DFT results

Crystal & Case & Functional & Remark & Result \\
\hline
bilayer of α-In2Se3-type Al2Se3 (fourfold side down) midway between AbBcA BcCaB and AbBcA CaAbC stacking & sites lettered from the bottom, anions in capitals & optB86b-vdW & not checked against measurements; rough, as the gap is nearly or fully closed & electrostatic potential offset between vacuum plateaus (top minus bottom) -3320.4 mV \\
AbA BcB-stacked Janus bilayer WSSe (Se-W-S/S-W-Se) & at -2% biaxial strain, sites lettered from the bottom, anions in capitals & optB86b-vdW & not checked against measurements & electrostatic potential offset between vacuum plateaus (top minus bottom) -62.8 mV; interlayer shear phonon frequency with the layers treated as rigid 15.9 cm⁻¹; LB mode frequency (rigid-layer approximation) 27.0 cm⁻¹; ΔEVB at K (two highest valence bands) 66 meV; ⟨φ⟩_top − ⟨φ⟩_bottom (layer averages of the electrostatic potential at the atoms) -61.3 mV \\